DFT results

formula & space group & case & theory & avg. 1NN radial relaxation around the defect (+ outward, − inward) [angstrom] & maximum host-atom displacement [angstrom] \\
\hline
inverse spinel MgGa2O4 & Imma & neutral Ga-site vacancy (VGa) (4-fold site), 28-atom cell & DFT (PBEsol) & 0.194 & 0.198 \\